Computed values

gas-phase dissociative ionization e⁻ + CuCl(C2Me2) → CuCl⁺ + MeC≡CMe + 2 e⁻, C2Me2: 2-butyne by ωB97M-V//ωB97X-D3(BJ) (remark: not checked against measurements) -> thermochemical threshold energy at 0 K 11.73 eV
isolated neutral Ca–Ni diatomic system, lowest electronic state found, spin-unrestricted by scalar-relativistic r2SCAN -> expectation value of S² (0.5 Å apart) 2.02, expectation value of S² (0.6 Å apart) 0.00, expectation value of S² (0.7 Å apart) 0.00, expectation value of S² (0.8 Å apart) 0.00, expectation value of S² (0.9 Å apart) 0.00, expectation value of S² (1 Å apart) 0.00
amorphous InGaZnO_x (In/Ga/Zn molar ratio 1/3/6), O atom (bonded to 1 In and 3 Zn; 3.27 Å from the defect) at an O vacancy holding one H (charge +1; as H on metal; the missing O was bonded to 1 In and 2 Zn; nearest metals Zn at 1.9 Å, In at 2.1 Å, Zn at 2.4 Å, Zn at 3.0 Å and Zn at 3.0 Å) by HSE06 on r2SCAN geometries (remark: such values missed their lab check; a learned potential made the glass) -> quadrupole coupling C_Q of ¹⁷O 1.92 MHz
β-Si3N4 (P63/m), Ge on N's site, on the N site with 3 Si neighbours at a mean 1.74 Å, net spin 1 μB at charge 0 and 0 μB at charge -1, in a metastable form at charge 0 by HISS (remark: one charge is never the lowest (negative U); it has rearranged away from the named sites) -> mass-weighted displacement ΔQ between the charge states (0/-1) 6.49 amu^½ Å, largest displacement of an atom between the charge states (0/-1) 0.71 Å
GaN (P63mc), H on N's site at the threading mixed (a+c) dislocation, Burgers vector 1/3⟨11-23⟩, line along [0001], glide plane (1-100), lowest core structure found, one defect per 10.4 Å of line by DFT-r2SCAN (remark: this method missed its lab check in Si; may not be converged with the cell's size; the clean core glided as it trapped holes) -> binding energy to the dislocation (positive if they attract, Fermi level 0.5 eV above the valence band) 3.03 eV, binding energy to the dislocation (positive if they attract, Fermi level 1.99 eV above the valence band) 3.85 eV
amorphous InGaZnO_x (In/Ga/Zn molar ratio 2/2/1), O atom (bonded to 1 In, 1 Ga and 1 Zn at 1.85 to 2.10 Å), defect-free, quenched sample 3 by LAK on r2SCAN geometries (remark: such values missed their lab check; a learned potential made the glass) -> quadrupole coupling C_Q of ¹⁷O 4.67 MHz
Ru (P63/mmc), Cl on Ru's site by PBEsol + defect scattering theory -> residual resistivity in the dilute limit (averaged over directions) 9.46 μΩ cm per at.%
amorphous In-Zn oxide (In:Zn = 1:1), O atom (bonded to 3 In and 1 Zn; 3.54 Å from the defect) at interstitial H (charge +1; as a hydroxyl; nearest metals In at 2.5 Å, In at 2.6 Å, In at 2.9 Å, In at 3.2 Å and Zn at 3.2 Å) by LAK on r2SCAN geometries (remark: such values missed their lab check; a learned potential made the glass; includes a lasting rearrangement of the glass; the sign means little, as η is near 1) -> quadrupole coupling C_Q of ¹⁷O -1.65 MHz